## Hf2O9P2 (Cmce, no. 64)
r²SCAN results
net spin moment: 0.00 Bohr magnetons per atom

## Ga2Cu2SeS3 (C2, no. 5)
HSE results
enthalpy of formation: -0.70 eV atom⁻¹

## Bi16O25 (P1, no. 1)
r²SCAN results
enthalpy of formation: -1.24 eV atom⁻¹

## Sr2ZnGe2OSe6 (P-421m), (110) surface
r2SCAN+rVV10 results
specific surface energy: 0.59 J m⁻²

## NiSn6O8 (Fm-3m)
r²SCAN results
shear modulus G: 58 GPa
Young's modulus E: 140 GPa

## Mo2WS14 (C2, no. 5)
HSE06+D3 results
net spin moment: 0.00 Bohr magnetons per atom

## Zn2CdPd3IrLi (Cmme, no. 67), (001) surface
r²SCAN results
specific surface energy: 1.28 J m⁻²

## Hf5MnGa3 (P63/mcm)
r²SCAN results
average volume per atom: 18.4 A^3/atom